Computed values

We ran r2SCAN meta-GGA on monoclinic NbMn2P12 (space group C2/c, #15) and found that its electric field gradient Vzz at Nb is 2.10 ×10²¹ V/m², its Nb quadrupolar asymmetry parameter ηQ is 0.29, its absolute value of the nuclear quadrupole coupling constant of niobium is 16.2 MHz, its frequency of the uppermost Nb NQR line is 2.69 MHz, its electric field gradient Vzz at Mn is -4.94 ×10²¹ V/m² and its Mn quadrupolar asymmetry parameter ηQ is 0.94.
When orthorhombic Ac3FeO6 (space group Cmc2_1, #36) is calculated with r²SCAN+U, the average Bader volume per Fe atom is 10.6 Å3, the average Bader volume per Ac atom is 22.2 Å3 and the average Bader volume per O atom is 16.3 Å3.
When tetragonal EuRu2P2 (space group I4/mmm, #139) is calculated with r2SCAN meta-GGA, the ΔEf is -1.08 eV atom⁻¹.
When tetragonal Ag2InGaTe4 (space group I-42m, #121) is calculated with r²SCAN+rVV10, the bulk modulus K is 47 GPa.
When monoclinic AgPuI4 (space group P2/m, #10) is calculated with r²SCAN+rVV10, the total magnetic moment per atom is 0.00 μB per atom.
When monoclinic Tl3Nd2DyS6 (space group C2/m, #12) is calculated with r²SCAN+rVV10 shifted to the HSE06 gap, the n (E ∥ b, λ = 589 nm) is 2.76, the refractive index n along [100] at λ = 589 nm is 2.76 and the refractive index along c* at a wavelength of 589 nm is 2.82.
We ran r2SCAN meta-GGA on Y2NiRuZn (space group Imm2) and found that its PDOS(EF) of yttrium 4d orbitals per eV per atom of Y is 0.59, its PDOS(EF) of nickel 3d orbitals per eV per atom of Ni is 0.49, its PDOS(EF) of ruthenium 4d orbitals per eV per atom of Ru is 0.75 and its PDOS(EF) of zinc 3d orbitals per eV per atom of Zn is 0.015.
We ran r²SCAN+U+rVV10 on trigonal KSnVCl6 (space group P312, #149) and found that its minimum vanadium–chlorine bond distance d_min is 2.40 Å, its minimum tin–chlorine bond distance d_min is 2.80 Å and its minimum potassium–chlorine bond distance d_min is 3.08 Å.